Computed values

compound & symmetry & case & functional & remark & result \\
\hline
Cs2PdH4 & P4_2/mnm & +3.6% strain along [001], no Poisson relaxation & optPBE-vdW & - & E_strain 1.305 meV atom⁻¹; applied uniaxial stress (σ > 0 for tension) 0.595 GPa \\
YCuOSe & P4/nmm & P = 5 GPa & r²SCAN & - & static dielectric constant ε0 15.9 \\
Sr2HfSnO6 & C2/m & - & r²SCAN & - & hole effective mass (harmonic mean over directions) 2.057 m₀ \\
CuAg2Ni3O6 & C2/m & - & LDA & - & magnetic moment 0.14 μ_B/atom \\
ZrMo2SiC4 & P3m1 & +0.5% biaxial strain in the (10-10) plane & r²SCAN & - & average DOS within approximately ±0.2 eV of the Fermi level 0.321 states/eV per atom; E_strain 0.551 meV atom⁻¹; average in-plane normal stress (+ tensile, − compressive) 1.425 GPa \\
La2CaTiO6 & R-3 & - & PBEsol & - & mean atomic volume 13.4 A^3/atom \\
In4BiP3 & P-43m & - & LDA & - & mean atomic volume 27.2 A^3/atom \\
CuAu-ordered GaAlN2 & - & applied [100]–[001] shear of +2.25% & PBEsol & - & softest optical mode frequency at q = 0 (negative if unstable) 251.6 cm-1; average lattice thermal conductivity at 300 K 131.7 W/m-K; lattice thermal conductivity perpendicular to the c axis at 300 K 143.8 W/m-K; κL along the c axis at 300 K 107.3 W/m-K; mean κ_lat of the monoisotopic crystal at T = 300 K 140.3 W/m-K \\
nickel germanide & I4_1/amd & - & HSE06 & - & calculated band gap 0.00 eV \\
wolframite-type gallium tantalate & - & biaxial ε∥ = -1.2%, (001) plane & MACE-MPA-0+D3(BJ) (machine-learned potential) & - & E_strain 3.466 meV atom⁻¹; average in-plane normal stress (+ tensile, − compressive) -4.374 GPa \\
Ta8Cu & I4/mmm & - & PET-OMat-S (machine-learned potential) & - & mean atomic volume 17.7 A^3/atom \\
Ir5Pt3 & P4/mmm & - & optB88-vdW & - & mean atomic volume 15.1 A^3/atom \\
Na4SSe & P4/mmm & - & MS2 & - & E_f -1.16 eV/atom \\
VWRhPt & Pmmm & - & PBEsol & - & Voigt-Reuss-Hill Poisson ratio ν_VRH 0.266; vL (polycrystal) 5.745 km/s; shear sound speed (polycrystalline) 3.245 km/s; elastic-constant Debye temperature TD 445.0 K \\
ZnGaAlSeS2Te & P1 & - & PET-OMat-S+D3(BJ) (machine-learned potential) & without LO-TO splitting & maximum zone-center phonon frequency (no LO-TO splitting) 428 cm-1 \\
Zr2TiNi & P4/mmm & - & PET-OMAD-S (machine-learned potential) & - & compression modulus 109 GPa \\
BaMg2Au2 & I4/mmm & - & LDA & - & average DOS within approximately ±0.2 eV of the Fermi level 0.469 states/eV per atom \\
Ti2Hf3CN4 & P-6m2 & - & PET-OMat-S (machine-learned potential) & - & compression modulus 224 GPa \\
Y2Fe4SnSi3 & Amm2 & - & PET-OMat-S (machine-learned potential) & - & softest optical mode frequency at q = 0 (negative if unstable) 83.23 cm-1 \\
rhombohedral LaFeO3 & R-3c & -2.4% biaxial strain in the (0001) plane & PBEsol+DMFT & - & largest screened d-shell local moment in the paramagnetic phase 4.600 μB; instantaneous d-shell moment (maximum over sites) 4.636 μB \\
Zn3CdSSe2Te & Pm & - & PET-OMat-S+D3(BJ) (machine-learned potential) & - & E_f -0.56 eV/atom \\
ScTaTiFe3 & I4/mmm & - & r2SCAN+rVV10 & - & E_f -0.09 eV/atom \\
Ti2PtS4Se2 & C2/m & - & r²SCAN & - & hole effective mass (harmonic mean over directions) 0.433 m₀ \\
CdAl2SeTe3 & P1 & uniaxial strain ∥ [010]: +3% & PBEsol & - & E_strain 2.501 meV atom⁻¹; applied uniaxial stress (σ > 0 for tension) 0.905 GPa \\